DFT results

We ran a collision-limit estimate on PBE0-D3(BJ) on the gas-phase reaction IrCl(PF3)2 → Ir(PF3)2 + Cl (remark: not checked against measurements) and found that its log10 of an upper bound on the high-pressure rate constant in s⁻¹ (200 °C) is -29.5, its log10 of an upper bound on the high-pressure rate constant in s⁻¹ (300 °C) is -21.2 and its log10 of an upper bound on the high-pressure rate constant in s⁻¹ (400 °C) is -15.4. We ran GGA-PBEsol on orthorhombic antipolar ZrO2 (space group No. 61, Pbca) containing iron on 6.25% of its cation sites and charge-balancing oxygen vacancies on 1.56% of its O sites (zero pressure, one Zr30Fe2O63 SQS) (remark: not checked against measurements) and found that its energy relative to the polar Pca21 phase is -3.8 meV per formula unit.